Simulation summary

Q: What does HSE06 on r²SCAN geometries give for a Ga atom (bonded to 4 O; 3.94 Å from the defect) at interstitial H (charge -1; as a hydroxyl; nearest metals Ga at 2.4 Å, Ga at 2.5 Å, Ga at 2.7 Å, Ga at 2.9 Å and Ga at 3.2 Å) in Ga2O3 with an amorphous structure (remark: such values missed their lab check; a learned potential made the glass; metals trap two of the electrons; includes a lasting rearrangement of the glass)?
A: The ⁷¹Ga QCC (C_Q) is 28.5 MHz.